Compound, Symmetry, Functional, Result
PtRh4Sn3Sr2, "P-4m2, #115", DFT-r2SCAN, E_f -0.6 eV atom⁻¹
GeO3Zn ilmenite, -, DFT-r2SCAN, shear modulus 62.6 GPa; Young's modulus (Y) 170 GPa; Poisson's ratio σ 0.36; density ρ 6.26 g/cm3; B 191 GPa; A^U 3.3
Ca4NSbSe, "Cmcm, #63", r2SCAN+SOC, valence-band split-off energy 0.28 eV; magnitude of the valence-band spin splitting 0.00 meV; valence-band spin-splitting coefficient α 0.00 eV Å; conduction band spin-splitting energy 0.00 meV; spin-splitting strength α in the conduction band 0.00 eV Å
C4La3Ru, "C2/m, #12", DFT-r2SCAN, average volume per atom 18 Å^3/atom
Fe2Mn13, "P-1, #2", DFT-r2SCAN, K_0 84 GPa
hexagonal perovskite Ba3O9Ru2Tm, -, DFT-r2SCAN, total magnetic moment μ_tot excluding 4f electrons 0.00 μB per formula unit
Pt8TaZn2, "C2/m, #12", DFT-r2SCAN, optical absorption per unit volume of a small spherical particle in water between 400 and 700 nm 11 μm²/μm³; optical absorption per unit volume of a small spherical particle in water between 700 and 1350 nm 3.9 μm²/μm³
Mn2Pd6V, "Fmmm, #69", DFT-r2SCAN, ħω_p 3.36 eV; rms Fermi velocity ⟨v_F²⟩^(1/2) 4.46 ×10⁵ m/s; electrical resistivity times electron MFP 22.5 ×10⁻¹⁶ Ω m²; plasma frequency along the direction where it is lowest 2.16 eV; largest principal value of ω_p 4.06 eV; ρ × λ (best axis) 15.8 ×10⁻¹⁶ Ω m²